Simulation summary

| Formula | Case | Theory | Remark | Zn 2p3/2 core ionization energy (relative to the vacuum level of the surface with no adsorbate, calibrated using one experimental peak) [eV] |
|---|---|---|---|---|
| clean wurtzite ZnO(10-10) | surface Zn atom (bonded to 3 O, and to O of the adsorbate; level with the adsorbate-free surface's top heavy atom; one of 4 alike) beside the adsorbed product of the step Ti(OiPr)4 → Ti(OiPr)3* + OiPr*, surface coverage 0.75 nm⁻² | PBEsol ΔSCF on r2SCAN+rVV10 geometries | its lab check passed, but had no case like this; its calibration, in a metal, may not carry over; the product may have lower forms | 1026.19 |